DFT results

RPBE//rev-vdW-DF2 run on H-transfer step from adsorbed CH3N to the Mo(111) surface, CH3N* → CH2N* + H* finished: activation barrier from the adsorbed reactant = 0.52 eV
optB88-vdW//rev-vdW-DF2 run on dissociation of Ru(cyclo[CCHCHCHCHCH])* into Ru* and cyclo[CCHCHCHCHCH]* on the Al-terminated RuAl(100) surface (remark: the same calculation in rev-vdW-DF2 missed its lab check; only an estimate, as no saddle converged) finished: activation barrier from the adsorbed reactant = 0.69 eV
RPBE//rev-vdW-DF2 run on splitting of surface-bound HCl into chlorine and hydrogen adatoms on the (111) face of rhodium already carrying 7.9 CO per square nanometer, in-plane cell area 1.01 nm² (remark: the reactant is unbound in this method, so this means little) finished: activation barrier from the adsorbed reactant = 0.21 eV
rev-vdW-DF2 run on the reaction IrH(PF3)4* → Ir(PF3)4* + H* on Si-terminated IrSi(011) (axes b < a < c) (remark: this method missed its lab check; the barrier may be too low, as DFT didn't follow the whole path) finished: activation barrier from the adsorbed reactant = 0.25 eV, energy of the transition state relative to the gas-phase reactant = -0.69 eV
RPBE//rev-vdW-DF2 run on CH2CH* → CH2* + CH* on Ru(10-15) finished: activation barrier from the adsorbed reactant = 0.90 eV
optB88-vdW//rev-vdW-DF2 run on elementary step Ta(CH3O)2(NH)(ad) → Ta(CH3O)(NH)(ad) + CH3O(ad) on ε-TaN(10-11) terminated by N atoms (remark: the same calculation in rev-vdW-DF2 missed its lab check; an earlier saddle may be higher) finished: activation barrier from the adsorbed reactant = 1.22 eV
r²SCAN+rVV10//rev-vdW-DF2 run on decomposition of chemisorbed or physisorbed CHOH to surface-bound COH and H on Co/Si-terminated CoSi(100) (remark: the same calculation in rev-vdW-DF2 missed its lab check; the slab's lower magnetic state isn't used) finished: activation barrier from the adsorbed reactant = 0.76 eV
optB88-vdW//rev-vdW-DF2 run on *SiH3SiH2SiH2 → *SiH3SiH2 + *SiH2 on the Si-terminated (111) facet of C54-TiSi2 (remark: the same calculation in rev-vdW-DF2 missed its lab check) finished: activation barrier from the adsorbed reactant = 0.56 eV
RPBE//rev-vdW-DF2 run on reaction Ni(CH2CHCH2)(Cp)* → Ni(CH2CCH2)(Cp)* + H* on Si-terminated NiSi2(111) (remark: only an estimate, as no saddle converged) finished: activation barrier from the adsorbed reactant = 1.03 eV, energy of the transition state relative to the gas-phase reactant = 0.58 eV
r²SCAN+rVV10//rev-vdW-DF2 run on surface step SiH2Cl(ads) → SiH2(ads) + Cl(ads) on CsCl-structured RuSi(110) with mixed Ru/Si termination (remark: the same calculation in rev-vdW-DF2 missed its lab check) finished: activation barrier from the adsorbed reactant = 0.80 eV
RPBE//rev-vdW-DF2 run on the reaction AlH(CH3)F* → AlHF* + CH3* on Al-terminated Al3Ta(110) finished: activation barrier from the adsorbed reactant = 0.94 eV, energy of the transition state relative to the gas-phase reactant = -0.51 eV
RPBE//rev-vdW-DF2 run on reaction cyclo[CH2CH2CHCHCH]* → CpH* + H* on Si-terminated tetragonal MoSi2(112) (remark: the surface itself rearranges) finished: activation barrier from the adsorbed reactant = 0.89 eV